{"formula": "single adatom of W on Cu(100) with one quarter of its top-layer sites taken by Ir", "xc": "r2SCAN+rVV10", "remark": "not checked against measurements; a lower site may have been missed; the adatom is metastable, as it's lower once it enters or rearranges the surface; it may sink or react before it hops; the adatom is partly embedded, or the surface buckles under it; the added element's arrangement is assumed", "adatom–surface atom exchange barrier, E_ex [eV]": 0.146}